alpha-alumina, complex formed by substitutional Ge on the Al site and substitutional Ge on the Al site, charge +1, spin 1/2, about C3 symmetry, nucleus: O with 2 Al at 1.85 to 1.88 Å and 1 Ge at 1.93 Å, 2.25 Å from the atom with the most spin, mean of 3 alike by PBEsol on HSE06 geometries (remark: this charge is never the stable one) → isotropic ¹⁷O hyperfine coupling a -50.2 MHz, axial ¹⁷O hyperfine coupling b (A∥ = a + 2b) -10.8 MHz, net spin on the atom (in its Voronoi cell) 0.071 electrons
cubic yttrium oxide in Ia-3, complex formed by substitutional Al on the Y site and a vacancy on the O sublattice, charge -1, spin 1/2, on the Y site with 6 O at a mean 2.28 Å, about C1 symmetry, nucleus: O with 1 Al at 1.80 Å and 3 Y at 2.30 to 2.39 Å, 4.39 Å from the atom with the most spin by PBEsol on HSE06 geometries → isotropic ¹⁷O hyperfine coupling a -10.1 MHz, axial ¹⁷O hyperfine coupling b (A∥ = a + 2b) -3.36 MHz, net spin on the atom (in its Voronoi cell) 0.024 electrons
bixbyite indium oxide in Ia-3, complex formed by substitutional N on the O site and substitutional N on the O site, charge +2, spin 1, about C2 symmetry, nucleus: O with 4 In at 2.10 to 2.28 Å, 3.25 Å from the atom with the most spin, mean of 2 alike by r²SCAN on HSE06 geometries (remark: in a test radical the isotropic part was over 25% off the all-electron value) → isotropic ¹⁷O hyperfine coupling a -5.18 MHz, axial ¹⁷O hyperfine coupling b (A∥ = a + 2b) -1.35 MHz
MgO in Fm-3m, Ga on Mg's site next to Li on Mg's site, charge -1, spin 1/2, about C2v symmetry, nucleus: O with 5 Mg at 2.02 to 2.10 Å, 2.34 Å from the atom with the most spin, mean of 2 alike by PBEsol on HSE06 geometries (remark: this charge is never the stable one) → isotropic ¹⁷O hyperfine coupling a -108 MHz, axial ¹⁷O hyperfine coupling b (A∥ = a + 2b) -9.62 MHz, quadrupole coupling eQVzz/h of ¹⁷O -0.67 MHz, net spin on the atom (in its Voronoi cell) 0.075 electrons
beta-gallium oxide in C2/m, complex formed by substitutional Fe on the Ga site and substitutional Ge on the Ga site, charge +1, spin 5/2, on the Ga site with 4 O at a mean 1.84 Å and the Ga site with 6 O at a mean 2.00 Å, about C1 symmetry, nucleus: O with 3 Ga at 1.87 to 2.09 Å and 1 Fe at 2.05 Å, 2.05 Å from the atom with the most spin by PBEsol on HSE06 geometries → isotropic ¹⁷O hyperfine coupling a -9.94 MHz, axial ¹⁷O hyperfine coupling b (A∥ = a + 2b) -2.92 MHz, quadrupole coupling eQVzz/h of ¹⁷O -2.57 MHz, net spin on the atom (in its Voronoi cell) 0.106 electrons
HZO (HfZrO4) in Pc, substitutional Sc on the Hf site, polar orthorhombic phase, Hf and Zr in alternate (001) planes, charge +1, spin 1, about C1 symmetry, nucleus: O with 2 Zr at 2.06 to 2.14 Å and 1 Hf at 2.15 Å, 2.68 Å from the atom with the most spin by HSE06 (remark: a lower, rearranged state exists) → isotropic ¹⁷O hyperfine coupling a -2.58 MHz, axial ¹⁷O hyperfine coupling b (A∥ = a + 2b) -3.55 MHz, quadrupole coupling eQVzz/h of ¹⁷O 0.94 MHz, field-gradient asymmetry η 0.84, net spin on the atom (in its Voronoi cell) 0.038 electrons, net s spin on the atom (in its PAW sphere) 0.001 electrons
zircon-type hafnium silicate, substitutional Zn on the Hf site, charge -1, spin 1/2, about Cs symmetry, nucleus: O with 1 Si at 1.63 Å and 2 Hf at 2.12 to 2.30 Å, 2.64 Å from the atom with the most spin, mean of 2 alike by r²SCAN on HSE06 geometries (remark: this charge is never the stable one; in a test radical the isotropic part was over 25% off the all-electron value) → isotropic ¹⁷O hyperfine coupling a -8.00 MHz, axial ¹⁷O hyperfine coupling b (A∥ = a + 2b) -9.02 MHz
α-quartz silica, substitutional Tc on the Si site, charge 0, spin 1/2, about C2 symmetry, nucleus: O with 1 Si at 1.62 Å and 1 Tc at 1.85 Å, 1.85 Å from the atom with the most spin, mean of 2 alike by DD-PBE0 on HSE06 geometries (remark: the ground state is unsure) → isotropic ¹⁷O hyperfine coupling a -2.45 MHz, axial ¹⁷O hyperfine coupling b (A∥ = a + 2b) -9.68 MHz, quadrupole coupling eQVzz/h of ¹⁷O -4.40 MHz, net spin on the atom (in its Voronoi cell) 0.052 electrons
HfO2 in Pca21, Sc on Hf's site next to interstitial H, charge -1, spin 1/2, about C1 symmetry, nucleus: O with 1 H at 1.03 Å, 1 Sc at 2.14 Å and 2 Hf at 2.18 to 2.30 Å, 1.03 Å from the atom with the most spin by PBEsol on HSE06 geometries (remark: this charge is never the stable one; the electron may be partly the host's own) → isotropic ¹⁷O hyperfine coupling a -83.1 MHz, axial ¹⁷O hyperfine coupling b (A∥ = a + 2b) -13.3 MHz, quadrupole coupling eQVzz/h of ¹⁷O -5.46 MHz, net spin on the atom (in its Voronoi cell) 0.082 electrons
monoclinic ZrO2 in P21/c, Ti on Zr's site next to interstitial F, charge -2, spin 1/2, about C1 symmetry, nucleus: O with 1 Ti at 1.97 Å and 2 Zr at 2.06 to 2.10 Å, 1.97 Å from the atom with the most spin by DD-PBE0 on HSE06 geometries → isotropic ¹⁷O hyperfine coupling a 3.51 MHz, axial ¹⁷O hyperfine coupling b (A∥ = a + 2b) -0.44 MHz, quadrupole coupling eQVzz/h of ¹⁷O -1.14 MHz, net spin on the atom (in its Voronoi cell) -0.003 electrons
anatase titanium dioxide, substitutional vanadium on the Ti site, charge 0, spin 1/2, about Cs symmetry, nucleus: O with 1 V at 1.77 Å and 2 Ti at 2.05 to 2.07 Å, 1.77 Å from the atom with the most spin by r²SCAN on HSE06 geometries (remark: in a test radical the isotropic part was over 25% off the all-electron value) → isotropic ¹⁷O hyperfine coupling a 9.43 MHz, axial ¹⁷O hyperfine coupling b (A∥ = a + 2b) 1.78 MHz
rutile germanium dioxide, complex formed by substitutional N on the O site and substitutional Si on the Ge site, charge 0, spin 1/2, about C2v symmetry, nucleus: O with 3 Ge at 1.87 to 1.90 Å, 2.88 Å from the atom with the most spin, mean of 2 alike by PBEsol on HSE06 geometries → isotropic ¹⁷O hyperfine coupling a 2.42 MHz, axial ¹⁷O hyperfine coupling b (A∥ = a + 2b) 0.29 MHz, quadrupole coupling eQVzz/h of ¹⁷O 7.57 MHz, net spin on the atom (in its Voronoi cell) -0.003 electrons
tetragonal strontium titanate in I4/mcm, substitutional Os on the Ti site, charge -1, spin 1/2, about C4h symmetry, nucleus: O with 1 Ti at 1.85 Å, 1 Os at 2.02 Å and 4 Sr at 2.77 to 2.80 Å, 2.02 Å from the atom with the most spin, mean of 2 alike by HSE06 (remark: some of the distortion may be the host's own) → isotropic ¹⁷O hyperfine coupling a -0.68 MHz, axial ¹⁷O hyperfine coupling b (A∥ = a + 2b) 0.91 MHz, quadrupole coupling eQVzz/h of ¹⁷O -2.91 MHz, field-gradient asymmetry η 0.00, net spin on the atom (in its Voronoi cell) 0.008 electrons, net p spin on the atom (in its PAW sphere) 0.006 electrons
4H-SiC in P63mc, Ti on Si's site next to interstitial O, 4H polytype, charge +1, spin 1/2, on the quasi-cubic site of Si, about Cs symmetry, nucleus: O with 1 C at 1.37 Å, 1 Si at 1.69 Å and 1 Ti at 1.93 Å, part of the defect, 1.37 Å from the atom with the most spin by DD-PBE0 on HSE06 geometries → isotropic ¹⁷O hyperfine coupling a -4.12 MHz, axial ¹⁷O hyperfine coupling b (A∥ = a + 2b) -11.3 MHz, quadrupole coupling eQVzz/h of ¹⁷O 8.85 MHz, net spin on the atom (in its Voronoi cell) 0.067 electrons
hexagonal lanthanum oxide, complex formed by substitutional Sr on the La site and H at an interstitial site, charge -1, spin 1/2, about Cs symmetry, nucleus: O with 3 La at 2.32 to 2.41 Å, 1 Sr at 2.44 Å and 1 H at 2.47 Å, 2.47 Å from the atom with the most spin, mean of 2 alike by r²SCAN on HSE06 geometries (remark: this charge is never the stable one; in a test radical the isotropic part was over 25% off the all-electron value) → isotropic ¹⁷O hyperfine coupling a -15.7 MHz, axial ¹⁷O hyperfine coupling b (A∥ = a + 2b) -11.2 MHz
wurtzite zinc oxide, complex formed by substitutional Cu on the Zn site and substitutional Na on the Zn site, charge 0, spin 1, about Cs symmetry, nucleus: O with 1 Cu at 1.93 Å and 3 Zn at 1.99 to 2.02 Å, 1.93 Å from the atom with the most spin by HSE06 → isotropic ¹⁷O hyperfine coupling a -4.80 MHz, axial ¹⁷O hyperfine coupling b (A∥ = a + 2b) 4.02 MHz, quadrupole coupling eQVzz/h of ¹⁷O 1.00 MHz, field-gradient asymmetry η 0.08, net spin on the atom (in its Voronoi cell) 0.090 electrons, net s spin on the atom (in its PAW sphere) 0.002 electrons